DFT results

r2SCAN+rVV10 gives CO2 adsorbed on bare amorphous InGaZnO4 (coverage 0.86 per nm², intact) (remark: one small patch, and a learned potential made the glass; a bond of the surface opens) a minimum O-Zn distance between adsorbate O and surface Zn of 2.00 angstrom, a minimum O-Ga distance between adsorbate O and surface Ga of 1.85 angstrom, a minimum C-O distance between adsorbate C and surface O of 1.30 angstrom and a largest C-O bond length change, adsorbed minus free molecule of 0.151 angstrom.
r2SCAN+rVV10 predicts that H2O2 adsorbed on fluorinated wurtzite ZnO(10-10), with 11.9 F per nm² (coverage 0.75 per nm², intact) (remark: the surface is metastable, as it has a lower form) has a minimum O-Zn distance between adsorbate O and surface Zn of 2.15 angstrom, a minimum H···O distance of the O–H···O hydrogen bonds donated by the adsorbate of 1.54 angstrom, a largest O-H bond length change, adsorbed minus free molecule of 0.062 angstrom and a largest O-O bond length change upon adsorption of 0.005 angstrom.